First-principles data

- Ba2SrSiO5 [I4/mcm]: SG4 (remark: doubtful: it includes the strain energy of another functional's geometry) ΔH_mix relative to Ba3SiO5 (I4/mcm) and Sr3SiO5 (I4/mcm) 50.49 meV per atom
- BaSr5Si2O10 [Fmm2]: DFT-HSE06 (remark: doubtful: it includes the strain energy of another functional's geometry) ΔH_mix relative to Ba3SiO5 (I4/mcm) and Sr3SiO5 (I4/mcm) 20.62 meV per atom
- BaSr2SiO5 [Fmmm]: SevenNet-0+D3(BJ) (machine-learned potential) (remark: doubtful: the cell and its end members may not have kept one structure) ΔH_mix relative to Ba3SiO5 (I4/mcm) and Sr3SiO5 (I4/mcm) 48.82 meV per atom